r2SCAN+rVV10 gives the monoclinic GaAlO₃(100) surface (C2/m) a specific surface energy of 0.83 J/m².
r2SCAN+rVV10 gives the (0001) facet of LaH₂ (lanthanum dihydride) (P3m1) a specific surface energy of 0.74 J/m².